Calculated properties

When a loss peak (mostly the umbrella of CH3 bonded to Si) in the infrared difference spectrum (after less before, reacting groups only, field normal to the surface, 20 cm-1 line width) of the step O-SiMe3* + [AlMe2(OiPr)]2 → O-Al2Me3(OiPr)2* + SiMe4 (earlier: SiMe3(NMe2) binds at O-H and loses NMe2 as HNMe2) on SiO2(101) (α-cristobalite, 4.9 single silanols/nm²) (lateral cell size 1.6 nm²) is calculated with r2SCAN+rVV10 (remark: such values missed their lab check in r2SCAN+rVV10; the product may have lower forms), the wave number (harmonic) is 1274 cm^-1.
We ran rev-vdW-DF2 on the band of the antisymmetric deformation of CH3 bonded to N (the higher in wavenumber of 2 such; 2 modes per cell) at the reacting site after the step SiMe3(NMe2) → SiMe3* + NMe2* on bare GaN(10-10) (1.0 nm² cell) (remark: the product may have lower forms) and found that its intensity-weighted ⟨ν̃_harm⟩ is 1450 cm^-1.